Computed values

Compound; Space group; Functional; N(E) within ~0.4 eV of E_F [states/eV per atom]
Rb₃As₂; C2/c; HISS; 0.789